Computed values

bismuth tantalum niobium oxide (Bi2TaNbO8) in Pm, under uniaxial strain of +3% in the [100] direction, other dimensions fixed by PBE0@PBE -> theoretical direct gap Eg,dir 4.844 eV
Ni6SbS2 in I4mm by MACE-MPA-0 (machine-learned potential) -> isotropic shear modulus μ (Hill approximation) 46.06 GPa, VRH Young's modulus 123.3 GPa, elastic constant C11 192.3 GPa, elastic constant C12 84.29 GPa, elastic constant C13 99.45 GPa, elastic constant C33 192.6 GPa